When InGa3Al2As6 (space group Pmm2) is calculated with DD-r2SCANH, the calculated direct band gap is 1.488 eV.
We ran HSE06 on rhombohedral PbGe<sub>3</sub> (space group R-3m) (keeping the SnGe<sub>3</sub> lattice) and found that its calculated band gap is 0.00 eV.
We ran PBEsol on SrMn2C2 (space group I4/mmm) (remark: doubtful: it relaxed to a cell whose proportions differ from the given one's by over 8%) and found that its polycrystalline transverse sound velocity is 3.440 km/s and its θ<sub>D</sub>^el is 483.2 K.
When tetragonal YLa<sub>2</sub>Sc (space group I-4m2) is calculated with HISS, the lowest ω<sub>opt</sub>(Γ) (< 0 if imaginary) is -36.10 cm-1.
When tetragonal CuPtMg<sub>2</sub> (space group P4/mmm) is calculated with HSE06, the mean atomic volume is 15.6 Å^3/atom.
When trigonal Ag<sub>3</sub>RbTe<sub>2</sub> (space group P-3m1) (+1.6% (0001) biaxial strain, out-of-plane dimension fixed) is calculated with r2SCAN, the static ε<sub>r</sub> is 7.0.
We ran LDA on orthorhombic Mg<sub>2</sub>GeO<sub>4</sub> (space group Imma) (at 16 GPa) and found that its calculated band gap is 3.50 eV. Measurements on Mg2GeO4 (spinel, Fd-3m) find an optical gap of 5.1 eV (film, spectroscopic ellipsometry).
We ran r2SCAN on ZrPdAuSn (space group F-43m) (on the lattice of ZrPdCuSn) and found that its lowest ω<sub>opt</sub>(Γ) (< 0 if imaginary) is 106.0 cm-1.
When orthorhombic Ni<sub>2</sub>BaGe<sub>2</sub> (space group Fmmm) is calculated with PBEsol, the unit cell dimension a is 5.878 Å, the b is 5.869 Å, the c is 11.27 Å, the density is 6.836 g cm⁻³, the nearest-neighbor distance averaged over all atoms is 2.549 Å and the avg. distance from Ni to its 4 NNs is 2.331 Å.
When hexagonal GaPtHf (space group P-6m2) is calculated with r2SCAN, the density of states within about 0.4 eV of the Fermi energy is 0.603 states/eV per atom and the maximum zone-centre phonon frequency ω<sub>max</sub> of the modelled cell is 238.8 cm-1.
We ran PBEsol on SnPAsO6 (space group P312) and found that its lowest ω<sub>opt</sub>(Γ) (< 0 if imaginary) is 56.55 cm-1.
When orthorhombic ordered Na<sub>2</sub>CuP<sub>0.5</sub>Sb<sub>0.5</sub> (space group Amm2) is calculated with LDA (remark: doubtful: it includes the strain energy of another functional's geometry), the formation energy is -0.31 eV per atom.